compound & symmetry & system & theory & cubic anharmonic force as a percentage of the harmonic force at classical thermal displacements & percent of heat-carrying phonon scattering due to four-phonon processes & 100 × κC/(κP + κC) \\
\hline
monoclinic In2Se2S & No. 12 & for T = 600 K & r2SCAN+rVV10 & 29 & 15 & 14 \\
LiNbO3-type MgSnO3 & - & for T = 300 K & DFT-r2SCAN & 14 & 3 & 1 \\
behierite (TaBO4) & - & for T = 300 K & DFT-r2SCAN & 10 & 3 & 1 \\
tetragonal BiNiSbO6 & No. 102 & for T = 600 K & r2SCAN+U & 20 & 8 & 6 \\
orthorhombic La3NS3 & No. 62 & for T = 300 K & DFT-r2SCAN & 15 & 5 & 8 \\
trigonal MgZnNiF6 & No. 163 & for T = 300 K & r2SCAN+U & 20 & 5 & 8 \\
triclinic Ta6S & No. 2 & for T = 600 K & DFT-r2SCAN & 17 & 6 & 4 \\
Ho3GaS6 & Cmc21 & at 300 K & DFT-r2SCAN & 18 & 5 & 6 \\
YHSe & P-6m2 & at 600 K & DFT-r2SCAN & 20 & 23 & 1 \\
Bi2TeSe2 & R3m & at 300 K & r2SCAN+rVV10 & 20 & 7 & 7 \\
orthorhombic CuAlTeSe & No. 24 & for T = 300 K & DFT-r2SCAN & 20 & 15 & 2 \\
rhombohedral HfSnO3 & No. 148 & for T = 600 K & r2SCAN+rVV10 & 23 & 10 & 5 \\
tetragonal SrZn2WN4 & No. 121 & for T = 300 K & DFT-r2SCAN & 16 & 9 & 4 \\
orthorhombic CaNb2O4 & No. 57 & for T = 600 K & DFT-r2SCAN & 15 & 6 & 4 \\
Li4Al3Ge3O12Cl sodalite & - & for T = 600 K & DFT-r2SCAN & 22 & 16 & 19 \\
Sc2VMoO6 & R3 & at 600 K & r2SCAN+U & 20 & 6 & 9 \\
Gd3MoO7 & P212121 & at 300 K & r2SCAN+U & 15 & 12 & 38 \\
orthorhombic Zn2(SeO3)F2 & No. 62 & for T = 300 K & DFT-r2SCAN & 16 & 6 & 15 \\
orthorhombic Y2Se2S & No. 71 & for T = 600 K & r2SCAN+rVV10 & 25 & 13 & 5 \\
triclinic Be2(BO3)(OH)·H2O & No. 1 & for T = 300 K & r2SCAN+rVV10 & 16 & 18 & 5 \\
LiCu2SbS4 & I-42m & at 300 K & DFT-r2SCAN & 24 & 16 & 3 \\
Sm4Si2O7S3 & I41/amd & at 300 K & DFT-r2SCAN & 14 & 27 & 36 \\
monoclinic BiGa2Al(BO3)4 & No. 5 & for T = 300 K & DFT-r2SCAN & 12 & 5 & 7 \\
YAlO3 & Pnma & at 300 K & DFT-r2SCAN & 12 & 3 & 5 \\